nickel silicide (Ni2Si) (space group P4/nmm) by PET-OMat-S (machine-learned potential) -> ΔE_f -0.48 eV/atom [experiment: Ni2Si (anti-PbCl2 type, low-temperature form, Pnma): formation enthalpy = -132 kJ/mol (298 K)]
Fr2Na3ICl4 (space group Cm) by PET-MAD-S 1.6 (machine-learned potential) -> ΔE_f -1.99 eV/atom
lithium gold silicide (LiAu2Si) (space group Fm-3m) by AM05 -> ΔE_f -0.31 eV/atom
Ge2Si (space group I4/mcm) by SevenNet-l3i5 (machine-learned potential) -> ΔE_f 0.37 eV/atom
potassium iridium telluride (KIrTe2) (space group P63/mmc) by r²SCAN (remark: doubtful: two programs disagree under PBEsol) -> ΔE_f -0.62 eV/atom
intermetallic TaNi3Al2 (space group P4/mmm) by GGA-PBEsol -> ΔE_f -0.52 eV/atom
intermetallic PdAgSn4 (space group P4/mmm) by GGA-PBEsol -> ΔE_f -0.21 eV/atom
Tl2CdSnTe3Se (space group Cm) by PET-MAD-S 1.6 (machine-learned potential) -> ΔE_f -0.35 eV/atom
intermetallic Ag4Hg (space group Immm) by r²SCAN -> ΔE_f 0.02 eV/atom
intermetallic MgSrAu2Zn2 (space group P-3m1) by vdW-DF-C09 -> ΔE_f -0.50 eV/atom
Cs2H2FI3 (space group Fmm2) by GGA-PBEsol -> ΔE_f -1.30 eV/atom
sodium lithium indium oxide (Na2Li3InO4) (space group C2) by GAM (remark: doubtful: it includes the strain energy of another functional's geometry) -> ΔE_f -1.31 eV/atom
Cd3STe2 (space group Imm2) by PET-OMAD-S (machine-learned potential) -> ΔE_f -0.44 eV/atom
Ir2CuAl (space group Fm-3m) by OFR2 -> ΔE_f -0.37 eV/atom
TiSnTaSe6 (space group P3m1) by rVV10 -> ΔE_f -0.66 eV/atom
lanthanum scandium germanide (La2ScGe2) (space group Immm) by mBEEF -> ΔE_f -0.79 eV/atom
aluminum hafnium niobium oxide (AlHfNbO6) (space group P-31c) by SevenNet-0 (machine-learned potential) -> ΔE_f -2.86 eV/atom
K3F2Br (space group Immm) by r2SCAN+rVV10 -> ΔE_f -2.66 eV/atom
lithium ruthenium boride (LiRu2B2) (space group P4/mbm) by r2SCAN+SOC -> ΔE_f -0.36 eV/atom
Ga6SbAs5 (space group Cm) by GGA-PBEsol -> ΔE_f -0.15 eV/atom
Pb2Si3Ge3 (space group Cm) by PET-OMAD-S (machine-learned potential) -> ΔE_f 0.25 eV/atom
intermetallic Sc3Al (space group Pm-3m) by HSE -> ΔE_f -0.26 eV/atom
BaBe2PAs (space group I4mm) by SevenNet-0 (machine-learned potential) (remark: doubtful: it relaxed to a cell whose proportions differ from the given one's by over 8%) -> ΔE_f -0.70 eV/atom
ordered Lu2Te2.5S0.5 (space group Pm) by PET-MAD-S 1.6 (machine-learned potential) -> ΔE_f -1.67 eV/atom
calcium lead molybdenum oxide (CaPb2MoO6) (space group C2/m) by LDA (remark: doubtful: it includes the strain energy of another functional's geometry) -> ΔE_f -2.19 eV/atom
chromium selenide (Cr2Se3) (space group R-3c) by rSCAN (remark: doubtful: it includes the strain energy of another functional's geometry) -> ΔE_f -0.80 eV/atom [experiment: Cr2Se3 (γ): formation enthalpy = -246.7 kJ/mol (298 K)]
hafnium tin arsenide (Hf2SnAs3) (space group P-4m2) by BEEF-vdW -> ΔE_f -0.52 eV/atom
ordered Al0.5Ga0.5Se0.5S0.5 (space group Pm) by LDA -> ΔE_f -0.77 eV/atom
intermetallic TiNiZnIn (space group F-43m) by SCAN (remark: doubtful: it includes the strain energy of another functional's geometry) -> ΔE_f -0.26 eV/atom
Heusler HfCo2Sn (space group Fm-3m) by RPA@PBEsol (remark: doubtful: it includes the strain energy of another functional's geometry) -> ΔE_f -0.39 eV/atom
TaPtAl (space group F-43m) by r²SCAN -> ΔE_f -0.79 eV/atom
lanthanum nitride (LaN) (space group P63/mmc) by SevenNet-0 (machine-learned potential) -> ΔE_f -1.39 eV/atom [experiment: LaN (Fm-3m): formation enthalpy = -1.57 eV/atom (298 K)]